Simulation summary

crystal & symmetry & case & theory & remark & result \\
\hline
NiGe & - & (100) film, about 8 Å thick, with Al for the outermost Ge & PBEsol & - & mean distance to the nearest neighbour 2.337 Å; height between the outermost atoms 6.835 Å; distance from a replaced site to the nearest atom of the rest of the film 2.354 Å \\
wurtzite CdS(11-20) surface & P6$_{3}$mc, No. 186 & 10.5 Å thick film & PBE & - & mean distance to the nearest neighbour 2.514 Å; distance between the film's outermost nuclei 8.641 Å; shortest distance between two atoms 2.462 Å \\
GaAlSb2 & R3m & (11-20) surface, 8.8 Å film & PBE & - & mean distance to the nearest neighbour 2.677 Å; distance between the film's outermost nuclei 7.201 Å; shortest distance between two atoms 2.665 Å \\
chalcopyrite ZnGeP$_{2}$(110) surface & I-42d, No. 122 & 9.7 Å thick film & PBE & - & mean distance to the nearest neighbour 2.331 Å; distance between the film's outermost nuclei 8.507 Å; shortest distance between two atoms 2.241 Å \\
NbWO$_{4}$ & - & (010) thin film, ~11 Å slab cut parallel to {110} of the tetragonal parent structure, with S occupying the outermost O sites & PBE & - & mean distance to the nearest neighbour 2.026 Å; height between the outermost atoms 11.04 Å; distance from a replaced site to the nearest atom of the rest of the film 2.300 Å \\
WMoO6 & Pmn21 & sheet, 3 layers & rVV10 & - & mean distance to the nearest neighbour 1.791 Å; height between the outermost atoms 20.71 Å; mean spacing of the layers 7.149 Å \\
ordered HgSe$_{0.5}$Te$_{0.5}$(010) surface & Pmc2$_{1}$, No. 26 & 7.7 Å thick film & PBEsol & - & mean distance to the nearest neighbour 2.674 Å; distance between the film's outermost nuclei 5.577 Å; shortest distance between two atoms 2.656 Å \\
CuBiOTe(100) surface & P4/nmm, No. 129 & 8.1 Å thick film & PBE & - & mean distance to the nearest neighbour 2.351 Å; distance between the film's outermost nuclei 6.339 Å; shortest distance between two atoms 2.128 Å \\
Ti$_{2}$N$_{2}$O(110) surface & Cmc2$_{1}$, No. 36 & 10.4 Å thick film & PBE & doubtful: the cells may differ in a second way, such as a distortion that only some of them made, so their differences needn't come from the stated change & mean distance to the nearest neighbour 1.854 Å; distance between the film's outermost nuclei 7.794 Å; shortest distance between two atoms 1.796 Å \\
Mg$_{3}$RuC$_{4}$(100) surface & Immm, No. 71 & 8.5 Å thick film & PBEsol & - & mean distance to the nearest neighbour 1.799 Å; distance between the film's outermost nuclei 6.905 Å; shortest distance between two atoms 1.303 Å \\
AgCuSn & I4/mmm & (001) surface, 19.2 Å film & PBE & - & mean distance to the nearest neighbour 2.749 Å; distance between the film's outermost nuclei 16.68 Å; shortest distance between two atoms 2.709 Å \\
SbGaSe$_{2}$Te & R3m, No. 160 & two-dimensional crystal, 2L & PBE+D3(BJ) & - & mean distance to the nearest neighbour 2.764 Å; height between the outermost atoms 16.08 Å; mean spacing of the layers 9.462 Å \\
CaCdAsBr(11-20) surface & P-6m2, No. 187 & 9.6 Å thick film & PBEsol & - & mean distance to the nearest neighbour 2.686 Å; distance between the film's outermost nuclei 7.857 Å; shortest distance between two atoms 2.536 Å \\
Mo(110) surface & - & 13.4 Å thick film & PBE & - & mean distance to the nearest neighbour 2.680 Å; distance between the film's outermost nuclei 10.99 Å; shortest distance between two atoms 2.651 Å \\
wurtzite MgO(10-10) surface & P6$_{3}$mc, No. 186 & 11.4 Å thick film & r2SCAN & - & mean distance to the nearest neighbour 1.927 Å; distance between the film's outermost nuclei 9.335 Å; shortest distance between two atoms 1.879 Å \\
gamma-TiCu(101) surface & - & 13.8 Å thick film & PBE & - & mean distance to the nearest neighbour 2.587 Å; distance between the film's outermost nuclei 12.86 Å; shortest distance between two atoms 2.490 Å \\
HgTiN$_{2}$(11-20) surface & P3m1, No. 156 & 6.9 Å thick film & PBE & - & mean distance to the nearest neighbour 1.916 Å; distance between the film's outermost nuclei 5.468 Å; shortest distance between two atoms 1.752 Å \\
Sr$_{2}$CaF$_{6}$(11-20) surface & P-3m1, No. 164 & 3.9 Å thick film & LDA & - & mean distance to the nearest neighbour 2.263 Å; distance between the film's outermost nuclei 2.103 Å; shortest distance between two atoms 2.193 Å \\
ZnS(11-20) surface & R3m, No. 160 & 9.6 Å thick film & PBE & - & mean distance to the nearest neighbour 2.308 Å; distance between the film's outermost nuclei 7.963 Å; shortest distance between two atoms 2.260 Å \\
Nb2GeS & Imm2 & (010) surface, 5.2 Å film & PBEsol & - & mean distance to the nearest neighbour 2.502 Å; distance between the film's outermost nuclei 4.366 Å; shortest distance between two atoms 2.390 Å \\
InBi(001) surface & P4/nmm, No. 129 & 19.5 Å thick film & PBEsol & - & mean distance to the nearest neighbour 3.072 Å; distance between the film's outermost nuclei 18.30 Å; shortest distance between two atoms 3.025 Å \\
IrMoO$_{5}$(010) surface & Amm2, No. 38 & 7.9 Å thick film & PBE & - & mean distance to the nearest neighbour 1.874 Å; distance between the film's outermost nuclei 7.519 Å; shortest distance between two atoms 1.774 Å \\
Pb3SnO4 & Pm & sheet, 2 layers & PBE+D3(BJ) & - & mean distance to the nearest neighbour 2.215 Å; height between the outermost atoms 8.656 Å; mean spacing of the layers 5.886 Å \\
YNi$_{2}$P$_{2}$(100) surface & I4/mmm, No. 139 & 5.7 Å thick film & PBEsol & - & mean distance to the nearest neighbour 2.329 Å; distance between the film's outermost nuclei 4.038 Å; shortest distance between two atoms 2.172 Å \\